First-principles data

HfSe8Te2Ti4 (P-3m1, trigonal), titanium-site zirconium (site 1 of 2), 1/12 substitution by BEEF-vdW -> density of states within about 0.4 eV of the Fermi level 0.437 states/eV per atom